Calculated properties

| crystal | symmetry | case | theory | remark | result | measured |
|---|---|---|---|---|---|---|
| TaNbMn | Ima2 | - | MS0 | - | enthalpy of formation 0.09 eV/atom | - |
| TiMo<sub>2</sub>CN<sub>2</sub> | P3m1, no. 156 | - | DFT-PBEsol | - | density of states within about 0.2 eV of the Fermi energy 0.391 states/eV per atom; spin polarisation near the Fermi level -5.42 %; largest local magnetic moment (spin contribution) 0.118 μ_B | - |
| AuSI | P-1, no. 2 | - | rVV10 | doubtful: it relaxed to a cell whose proportions differ from the given one's by over 8% | max. Γ phonon freq. (computed cell) 358.8 cm⁻¹ | - |
| Ir<sub>2</sub>CuAl | P4/mmm, no. 123 | - | DFT-HSE06 | - | calculated energy band gap 0.00 eV | - |
| Be<sub>2</sub>Br<sub>3</sub>I | Cm, no. 8 | in the unit cell of Be<sub>2</sub>Cl<sub>3</sub>I | DFT-r2SCAN | - | calculated energy band gap 5.40 eV | - |
| ScTaAl<sub>4</sub> | F-43m, no. 216 | - | DFT-r2SCAN | - | volumetric mass density 5.583 g/cm³; average nearest-neighbor distance 2.743 Å; unit-cell parameter a 7.350 Å; mean bond length between the Ta site and its 16 nearest neighbours 3.081 Å | - |
| Mg<sub>2</sub>GeSi | Amm2, no. 38 | - | DFT (LDA) | - | cell volume per atom 18.5 A^3/atom | - |
| YPdP | P6<sub>3</sub>/mmc, no. 194 | - | WC | - | enthalpy of formation -1.33 eV/atom | - |
| Sr<sub>2</sub>BiCl | R-3m, no. 166 | - | BEEF-vdW | without LO-TO splitting | highest phonon wavenumber at q = 0 (without LO–TO splitting) 126 cm⁻¹ | - |
| Ca<sub>2</sub>MgPAs | Cmc2<sub>1</sub>, no. 36 | - | WC | - | m<sub>e</sub>* 0.33 m_0 | - |
| Sc<sub>3</sub>RuPt<sub>2</sub> | P4/mmm, no. 123 | - | vdW-DF2 | - | enthalpy of formation -1.15 eV/atom | - |
| Zn<sub>3</sub>In<sub>3</sub>AsP<sub>2</sub>Te<sub>3</sub> | Cm, no. 8 | - | DFT-HSE06 | - | enthalpy of formation -0.47 eV/atom | - |
| SiSSe | Ima2 | at 8 GPa | DD-r²SCANH | - | calculated minimum direct band gap 3.475 eV | - |
| RhBiSe | P2<sub>1</sub>3, no. 198 | - | DFT-PBEsol | - | cell volume per atom 20.6 A^3/atom | - |
| RbH<sub>2</sub>SeI | Pmma, no. 51 | - | DFT-r2SCAN | - | ε<sub>∞</sub> (isotropic average) 2.684; n<sub>∞</sub> (orientational average) 1.638 | - |
| Ga<sub>2</sub>B<sub>4</sub>As<sub>3</sub>Sb<sub>3</sub> | P3m1, no. 156 | biaxially strained by -1% in the (0001) plane | DFT-PBEsol | - | cell volume per atom 18.3 A^3/atom | - |
| Pt<sub>4</sub>AgTiCu<sub>4</sub> | Pmmm, no. 47 | ε<sub>biax</sub> = -4.5% in the (100) plane, all other strains zero | DFT-r2SCAN | - | average nearest-neighbor distance 2.572 Å; minimum first-shell distance around Pt 2.554 Å; longest Pt–neighbour distance in the first coordination sphere 2.822 Å | - |
| corundum V<sub>2</sub>O<sub>3</sub> | R-3c, no. 167 | biaxially strained by -1% in the (10-10) plane | MGGAC | - | density of states within about 0.2 eV of the Fermi energy 0.458 states/eV per atom; spin polarisation near the Fermi level 99.60 %; largest local magnetic moment (spin contribution) 1.890 μ_B | unstrained V2O3 (R-3c): ordered moment 1.2 μB (for V) |
| Au<sub>3</sub>Pd<sub>2</sub>In | P-6m2, no. 187 | - | DFT-HSE06 | - | density of states within about 0.2 eV of the Fermi energy 0.269 states/eV per atom | - |
| Cd<sub>4</sub>HgTe<sub>5</sub> | R3m, no. 160 | under 8 GPa | DFT-r2SCAN | without LO-TO splitting | highest phonon wavenumber at q = 0 (without LO–TO splitting) 189 cm⁻¹ | - |
| CsRbPb<sub>2</sub>Br<sub>6</sub> | Pmn2<sub>1</sub>, no. 31 | - | DFT-HSE06 | - | calculated minimum direct band gap 3.779 eV | - |
| In2Sn2IBr5 | Cm | - | DFT-r2SCAN | - | calculated energy band gap 1.76 eV | - |
| B2 RuSi | - | uniaxial [111] strain of -2.4% | PET-OMAD-S (machine-learned potential) | - | cell volume per atom 12.2 A^3/atom | - |
| BeZnS<sub>2</sub> | P-4m2, no. 115 | - | DFT-r2SCAN | - | cell volume per atom 16.9 A^3/atom | - |